OII-hafnium oxide, under uniaxial strain of -1% in the [010] direction by DFT-HSE06 -> theoretical Eg^dir 4.805 eV, median of the energy distribution of optical transitions 10.57 eV [measured: unstrained HfO2 (phase not stated): smallest direct gap = 5.9 eV]